Ca4IrO6 in R-3c by DFT-r2SCAN -> ΔEf -2.60 eV/atom
monoclinic Sc2Si2O7 in P2_1/c, No. 14 by DFT-r2SCAN -> ΔEf -3.38 eV/atom
β-AgGaO2 by DFT-r2SCAN -> ΔEf -1.33 eV/atom
triclinic MnIr7N16 in P1, No. 1 by DFT-r2SCAN -> ΔEf 0.25 eV/atom
M′-NdTaO4 by DFT-HSE06 -> ΔEf -3.33 eV/atom
orthorhombic AgMg2GaTe4 in Pmn2_1, No. 31 by DFT-r2SCAN -> ΔEf -0.69 eV/atom
Ti4Ta2Ge5 in Ibam by DFT-r2SCAN -> ΔEf -0.58 eV/atom
orthorhombic CdHfO3 in Pnma, No. 62 by DFT-r2SCAN -> ΔEf -2.77 eV/atom